DFT results

Sr2ZnGe3 (Cm)
functional: PBEsol
remark: without LO-TO splitting
ω_max(Γ): 204 1/cm

LaYSeS (No. 160)
functional: PET-MAD-S 1.6 (machine-learned potential)
remark: without LO-TO splitting
ω_max(Γ): 263 1/cm

Cd2SSe (No. 141), biaxial ε_∥ = +1.5%, (001) plane
functional: CHGNet 0.3.0 (machine-learned potential)
remark: without LO-TO splitting
ω_max(Γ): 166 1/cm

Na2TiTeO6 (No. 146), -2.4% biaxial strain parallel to (0001), zero out-of-plane strain
functional: r²SCAN
remark: without LO-TO splitting
ω_max(Γ): 734 1/cm

La3AsS2 (No. 71)
functional: SevenNet-0 (machine-learned potential)
remark: without LO-TO splitting
ω_max(Γ): 233 1/cm

AgSc2AsSe2 (No. 119)
functional: PET-OMat-S (machine-learned potential)
remark: without LO-TO splitting
ω_max(Γ): 265 1/cm

Mo2WRu3Ni6 (No. 12), biaxial ε_∥ = -2.4%, (001) plane
functional: PET-OMat-S (machine-learned potential)
remark: without LO-TO splitting
ω_max(Γ): 276 1/cm

Cs2NaIrCl6 (Fm-3m), +0.8% uniaxial strain along [110]
functional: r²SCAN+D3(BJ)
remark: without LO-TO splitting
ω_max(Γ): 333 1/cm

FeGe2 (No. 140), at 6 gigapascals
functional: MACE-MPA-0 (machine-learned potential)
remark: without LO-TO splitting
ω_max(Γ): 285 1/cm

NbNi2 (No. 191)
functional: BEEF-vdW
remark: without LO-TO splitting
ω_max(Γ): 265 1/cm

MnNi5 (Cmmm), +3.38% shear strain between [100] and [010]
functional: r²SCAN
remark: without LO-TO splitting
ω_max(Γ): 292 1/cm

In2GaAlP3Sb (No. 8), +2% biaxial strain parallel to (001), zero out-of-plane strain
functional: PET-OMAD-S (machine-learned potential)
remark: without LO-TO splitting
ω_max(Γ): 358 1/cm

Au8Al (I4/mmm)
functional: SevenNet-l3i5 (machine-learned potential)
remark: without LO-TO splitting
ω_max(Γ): 156 1/cm

MgYNS (No. 123)
functional: PBEsol
remark: without LO-TO splitting
ω_max(Γ): 383 1/cm

Mo3AlGa2Sb3 (Fmm2)
functional: PET-OMAD-S (machine-learned potential)
remark: without LO-TO splitting
ω_max(Γ): 321 1/cm

Sc2GeSe (No. 194)
functional: PBEsol
remark: without LO-TO splitting
ω_max(Γ): 294 1/cm